G0W0+BSE predicts that an atomically thin sheet of boron monoselenide (Fmm2) (1 layer) has a binding energy of the lowest Q = 0 exciton of 0.833 eV.